Compound; Symmetry; Case; Theory; Remark; EA [eV]
LuYO3; P3m1; (11-20) surface plane, 7.2 Å film; HSE06@PBE; -; 1.51
HgZnO2; P3m1; (11-20) surface plane, 3.4 Å film; r2SCAN+D4; doubtful; 4.01
InSbTe2Se; -; sheet; HSE; -; 5.25
CdInAlO4; R3m; (11-20) surface, 8.4 Å film; GGA-PBEsol; -; 4.80
MgHgBr4; -; two-dimensional (2D) nanosheet; HSE06@PBE; -; 4.60
Al4PAs3; Cm; (010) surface plane, 6.0 Å film; PBE0@PBE; -; 3.86
H4NBr phase IV; -; (110) surface plane, 8.4 Å film; GGA-PBEsol; -; 1.81
HfTiO4; I-4m2; (100) surface plane, 3.9 Å film; GGA-PBEsol; -; 3.50